First-principles data

Compound & Symmetry & System & Method & Result \\
\hline
tungsten mononitride (WN) & P6_3mc & (10-10) surface, film thickness 10.0 Å & GGA-PBE & DOS within ~0.4 eV of EF 0.595 states/eV per atom \\
CoPd3Ge2Si2 & Pm & - & GGA-PBE & theoretical density 8.026 g/cm³; mean nearest-neighbour distance 2.405 angstrom; unit-cell parameter a 5.624 angstrom; unit cell dimension b 3.448 angstrom; c lattice constant 6.184 angstrom; conventional-cell β 90.26 deg \\